1. C₁₈H₁₀ClN₃O₃ (P1̄): r²SCAN+rVV10 calculated band gap 2.81 eV
2. HfAl7 (Fm-3m): DFT-r2SCAN unscreened plasma energy of free electrons 6.55 eV, lowest plasmon 16.17 eV, plasmonic quality −ε1/ε2 at 633 nm 1.4, sunlight absorbed by an opaque piece 20 %, daylight through a 10 nm film 18 %, mean interband ε2 from 800 to 2500 nm 83
3. ZrNb₃(PO₄)₆ (R3): DFT-r2SCAN energy of formation -2.70 eV/atom
4. Ca₅MgZn₂ (I4/mcm): DFT-r2SCAN permittivity at 633 nm (ε1) -12, permittivity at 633 nm (ε2) 5.7
5. KAlH₃ (Imm2): DFT-r2SCAN volume 18.2 Å³/atom
6. ScNi₂B₂ (C2/c): DFT-r2SCAN volume 11.0 Å³/atom
7. Ni₈Ir (I4/mmm): DFT-r2SCAN mean interband ε2 from 800 to 2500 nm 55
8. NbCoRu2 (Amm2): DFT-r2SCAN states at the Fermi level per eV per atom of its element (Nb 4d) 0.96, states at the Fermi level per eV per atom of its element (Co 3d) 0.94, states at the Fermi level per eV per atom of its element (Ru 4d) 1.05